## Ti6VFe2Pt3N3 (C2/m)
r2SCAN results
spin polarization near the Fermi level: 8.83 %
maximum local spin moment: 2.525 μ_B
Ti₂VPtN–Ti₂FePtN mixing energy (P4/mmm endmembers as reference): -1.620 meV atom⁻¹